Calculated properties

Crystal; System; Theory; Interatomic distance r(Ti-O) for the bond to the departing group [Å]; Imag. freq. (abs. value) [cm-1]
third transition state in the aqueous cleavage of the Ti-O bond of TiF3-OSi(OH)3 (a cluster model of a silicate of Ti) by H2O2 (keeping its O-O bond); "3 further explicit waters, etchant at 1 mol/L, a path on which the metal first binds the new group; at this point: H transfer"; B3LYP-D4/C-PCM; 2.071; 572